Computed values

crystal; system; method; Ru(center)–I(ligand) distance [Å]; shortest distance from the central ruthenium atom to a ligand carbon atom [Å]; longest center-to-ligand Ru–C distance [Å]; smallest angle subtended at ruthenium by two bonded carbon atoms [°]; maximum bond angle θ(C-Ru-C) [°]; smallest C–Ru–I bond angle [°]
gaseous RuI2(CO)3; name: tricarbonyldiiodoruthenium; ωB97X-D3(BJ); 2.609; 1.813; 1.970; 91; 179; 90